{"compound": "Sn2PbSi", "space_group": "P-6m2, no. 187", "system": "-2% uniaxial strain parallel to [0001]", "method": "r2SCAN meta-GGA", "remark": "without LO-TO splitting", "ω_max(Γ) [1/cm]": 417}
{"compound": "YIn2Al", "space_group": "P4/mmm, no. 123", "method": "vdW-DF2", "remark": "without LO-TO splitting", "ω_max(Γ) [1/cm]": 173}
{"compound": "3R-TaSe2", "system": "under 6 GPa", "method": "vdW-DF-cx", "remark": "without LO-TO splitting", "ω_max(Γ) [1/cm]": 261}
{"compound": "HfSnSe4", "space_group": "C2/m, no. 12", "method": "rVV10", "remark": "without LO-TO splitting", "ω_max(Γ) [1/cm]": 211}
{"compound": "Sc6AlGaSi4", "space_group": "C2/m, no. 12", "system": "(001) plane strained biaxially by +0.8%", "method": "DFT (PBEsol)", "remark": "without LO-TO splitting", "ω_max(Γ) [1/cm]": 389}
{"compound": "CaCdAl8O14", "space_group": "C2", "system": "-0.75% uniaxial strain along [010]", "method": "r2SCAN meta-GGA", "remark": "without LO-TO splitting", "ω_max(Γ) [1/cm]": 939}
{"compound": "TiNbGe", "space_group": "Ima2", "method": "DFT (PBEsol)", "remark": "without LO-TO splitting", "ω_max(Γ) [1/cm]": 330}
{"compound": "MgCd2ZnS4", "space_group": "Pmm2", "method": "PET-MAD-S 1.6+D3(BJ) (machine-learned potential)", "remark": "without LO-TO splitting", "ω_max(Γ) [1/cm]": 360}